Ti2Ru4RhAl3 (space group P4mm) was studied in r²SCAN, where its volumetric mass density equals 8.256 g/cc, its average nearest-neighbor distance ⟨d_NN⟩ equals 2.595 Å, its a equals 3.028 Å, its c-axis lattice parameter equals 15.00 Å and its average distance from the Rh site to its 14 nearest neighbors equals 2.808 Å. Within PBEsol, ZrAu4Ag (space group C2/m) is found to have a volumetric mass density of 15.52 g/cc, an average nearest-neighbor distance ⟨d_NN⟩ of 2.867 Å, an a of 4.969 Å, a b-axis length of 8.653 Å, a c-axis lattice parameter of 4.997 Å and a β angle of the conventional unit cell of 100.7 degrees.